MGGAC predicts that Hf2SnSSe5 (space group P3m1) has an electron effective mass of 0.48 electron masses. r2SCAN+D3(BJ) predicts that C6H5BrN2 (space group P-1, no. 2) (remark: doubtful) has an electron effective mass of 6.61 electron masses. vdW-DF-cx predicts that CdGeO5Sn (space group C2/c, no. 15) has an electron effective mass of 0.23 electron masses. DFT (LDA) gives La2Se2HF (space group P-6m2) an electron effective mass of 0.35 electron masses. DFT-r2SCAN gives Al6BN8Sc (space group P3m1, no. 156) an electron effective mass of 1.21 electron masses. DFT (LDA) gives Cd5SeTe4 (space group I-4) (+6.75% shear strain between [110] and [001]) (remark: doubtful: the gap is so narrow that the bands may be inverted) an electron effective mass of 0.04 electron masses. DFT-PBEsol gives KLaI4 (space group P4/mmm) an electron effective mass of 1.08 electron masses. r2SCAN+D3(BJ) gives C7H5AtO2 (space group P21) an electron effective mass of 4.01 electron masses.